Simulation summary

4H-carborundum, pair made of the oxygen interstitial and boron at the carbon position, 4H polytype, charge +2, spin 1/2, on the quasi-cubic site of C, about Cs symmetry, nucleus: Si with 4 C at 1.88 to 1.90 Å, 2.91 Å from the atom with the most spin
functional: r2SCAN on HSE06 geometries
integrated spin magnetization in the atom's Voronoi volume: 0.007 electrons

one H substituting for O in amorphous In-Ga-Zn oxide (In:Ga:Zn = 1:1:2), defect charge 0, H bridging two Zn at 1.67 and 1.68 Å, H to nearest O 2.91 Å
functional: r2SCAN
remark: a learned potential made the glass
QTAIM charge of H: -0.43 e

low-density amorphous structure of InGaZnO4 at 4.75 grams per cubic centimetre, O atom (neighbours In at 2.07 Å (which has 5 O), In at 2.18 Å (4 O), In at 2.25 Å (5 O), In at 2.44 Å (6 O); 3.7 Å from the defect) at interstitial H (charge -1; as H on metal; nearest metals In at 1.7 Å, Zn at 3.2 Å, Ga at 3.4 Å, Ga at 3.7 Å and Zn at 3.8 Å)
functional: LAK on r2SCAN geometries
remark: such values missed their lab check; a learned potential made the glass; usually not the lowest form at this charge
¹⁷O C_Q: -2.17 MHz
quadrupolar asymmetry parameter ηQ: 0.23

P in place of one Si atom in the top plane of the Si/Ti-terminated C54-TiSi2(131) surface, axes a < b < c
functional: BEEF-vdW on rescaled rev-vdW-DF2 geometries
remark: the same calculation in rev-vdW-DF2 missed its lab check on pure metals
substitutional incorporation energy (P source: gaseous PH3 minus 3/2 H2, Si sink: crystalline Si): -1.06 eV
segregation energy ΔE_seg referenced to a like site 4.6 Å beneath the surface (negative values favour this site): -0.50 eV

Cl on O's site in amorphous In-Zn oxide (In:Zn = 5:1), at an O site originally bonded to In at 2.04 Å, In at 2.11 Å, In at 2.15 Å
functional: HSE06 (relaxed in HSE06)
remark: a learned potential made the glass; not checked against measurements; one site in one model; includes a lasting rearrangement of the glass
transition level (+1/-1) below Ec: -1.51 eV

wolfram (Im-3m, #229), free-standing (111) nanofilm (thickness 1.19 nm), 13 monolayers, 300 K, transport along [1-21]
functional: PBEsol on rescaled r2SCAN geometries
remark: not checked against measurements
width-normalised ballistic conductance for a chemical potential shift of -0.2 eV: 8.98 G₀/nm
width-normalised ballistic conductance for a chemical potential shift of -0.1 eV: 7.27 G₀/nm
width-normalised ballistic conductance for a chemical potential shift of +0.1 eV: 7.08 G₀/nm
width-normalised ballistic conductance for a chemical potential shift of +0.2 eV: 5.90 G₀/nm

CH3CHCH(a) → CH3CCH(a) + H(a) on the (110) face of CsCl-prototype RuSi terminated by both Ru and Si
functional: harmonic transition-state theory on RPBE//rev-vdW-DF2
log10 of the forward rate coefficient in s⁻¹ at 200 °C: 5.2
log10 of the forward rate coefficient in s⁻¹ at 300 °C: 6.6
log10 of the forward rate coefficient in s⁻¹ at 400 °C: 7.6
log₁₀(k_−1/s⁻¹), reverse step, per site with θ = 1 for each reacting adsorbate, T = 300 °C: 9.5

gas-phase dissociative electron attachment e⁻ + BMe2(OtBu) → BMe2⁻ + OtBu
functional: B2GP-PLYP-D3(BJ)//ωB97X-D3(BJ)
remark: not checked against measurements
thermodynamic threshold energy at 0 K: 5.82 eV

Hf2Si (I4/mcm), Si vacancy
functional: r2SCAN + transition-state theory with r2SCAN vibrations
remark: this method missed its lab check on diffusion in compounds; a lower path may exist
log10 of the basal-plane defect diffusion coefficient in cm²/s at 300 °C: -55.5

clean Si(001)-2×1, strained by +1.5% in its plane, reaction Si2H6(g) → SiH3* + SiH3* (dissociative adsorption; the two halves go to the two atoms of one dimer) at whichever two nearby dimer atoms give the lowest path (bare Si and bare Si), 2.44 nm² cell
functional: RPBE//r2SCAN+rVV10
remark: not checked against measurements
adsorption energy before reaction (negative if bound): 0.04 eV
E(product) − E(separated reactants): -1.83 eV

amorphous multicomponent oxide with In, Ga and Zn cations in a mole ratio of 3:1:2, O atom (bonded to 3 In and 1 Zn; 2.76 Å from the defect) at an O vacancy (charge 0; the missing O was bonded to 1 In and 3 Zn; nearest metals In at 1.7 Å, Zn at 2.0 Å, Zn at 2.3 Å, Zn at 2.5 Å and Zn at 3.4 Å)
functional: HSE06 on r2SCAN geometries
remark: such values missed their lab check; a learned potential made the glass; it may ionize in a larger cell
¹⁷O C_Q: -3.31 MHz

ClF3 adsorbed on chlorinated rutile TiO2(110), with 2.6 terminal Cl and 2.6 bridging Cl per nm², coverage 0.87 per nm², reacted: split into F2Cl (on Cl) and F (on Ti), 1 Cl-F bond opened
functional: HSE06-D3//r2SCAN+rVV10
remark: not checked against measurements; depends on the slab's thickness; other products may be lower
reaction energy for chemisorption from the gas, with reaction at the surface (negative = exothermic): -1.46 eV